Compound, Symmetry, experimental value, Theory, Result
NiCu4Ga, C2/m, -, r2SCAN, elastic tensor component C11 240 GPa; elastic tensor component C12 141 GPa; elastic tensor component C13 110 GPa; elastic tensor component C22 208 GPa; elastic tensor component C23 145 GPa; elastic tensor component C33 250 GPa
molybdenum dinitride, P63/mmc, -, r2SCAN, valence-band hole effective mass within the ab plane 0.53 m0; c-axis hole effective mass 0.47 m0
CoRuAl2, P4/mmm, -, r2SCAN, bulk modulus 177 GPa
Ca2Ir4GeP3, P-4m2, -, r2SCAN, "ħω_p (intraband, unscreened) 3.71 eV; lowest bare plasma energy over all polarisations 1.84 eV; position of the lowest plasmon resonance 19.87 eV; −Re(ε)/Im(ε) at a wavelength of 633 nm 0.22; fraction of incident sunlight absorbed by an opaque specimen 44 %; fraction of daylight transmitted by a 10-nm-thick film 35 %"
Ag2Cu3Cl8, P-1, -, r2SCAN, m*_DOS (electrons) 14 m0; conduction band effective density of states Nc at 300 K 1.3e+21 cm^-3; CB1–CB2 separation within the CBM spin channel 0.01 eV; hole effective mass mh* 2.1 m0; hole DOS mass mdh 4.1 m0; hole effective density of states (Nv) at 300 K 2.1e+20 cm^-3
Ni9SiSb2, P4/mmm, -, r2SCAN, Fermi-level DOS projected onto Ni 3d orbitals (per eV per Ni atom) 0.67; Fermi-level DOS projected onto Si 3p orbitals (per eV per Si atom) 0.25; Fermi-level DOS projected onto Sb 5s orbitals (per eV per Sb atom) 0.018; Fermi-level DOS projected onto Sb 5p orbitals (per eV per Sb atom) 0.51
Ba2LaSe3, P-3m1, -, r2SCAN+rVV10, volume-normalized absorption cross section of a small nanosphere in water (400–700 nm) 4.3 μm²/μm³; volume-normalized absorption cross section of a small nanosphere in water (700–1350 nm) 21 μm²/μm³
CrMnP, P-62m, -, r2SCAN, mean Bader charge on chromium atoms 0.88 e; mean Bader charge on manganese atoms 0.57 e; mean Bader charge on phosphorus atoms -1.45 e
Fe7Ge3, C2/m, -, r2SCAN, magnetization M 1.84 Bohr magnetons per atom
ZrTiAs2Te2, Imm2, -, r2SCAN, elastic tensor component C11 153 GPa; elastic tensor component C12 27.3 GPa; elastic tensor component C13 62.4 GPa; elastic tensor component C22 161 GPa; elastic tensor component C23 41.0 GPa; elastic tensor component C33 167 GPa
BaPdSb, P-6m2, -, r2SCAN+rVV10, reflectivity for light of wavelength 450 nm 35 %; reflectivity for light of wavelength 550 nm 51 %; reflectivity for light of wavelength 633 nm 52 %; reflectivity for light of wavelength 650 nm 50 %
WO3, P-421m, "WO3 (P21/c): electron mass 0.9 m_e (298 K, approximate value)", r2SCAN, electron effective mass in the ab plane 0.26 m0